| Compound | Case | Method | Remark | Solution energy (taking up β-Ga2O3 and giving off rutile TiO2) [eV per Ga] | Change on doping in the vacuum-level step (face near the dopants minus far face) [eV] |
|---|---|---|---|---|---|
| free-standing (110)-cut membrane of rutile-structured TiO₂ (P42/mnm) comprising 6 cationic layers | 2×1 cell, bare, doped with 2 Ga for Ti and 1 O vacancy per 38 Å² cell, dopants in the second cation layer | PBEsol on r²SCAN+rVV10 geometries | not checked against measurements | 0.896 | 0.40 |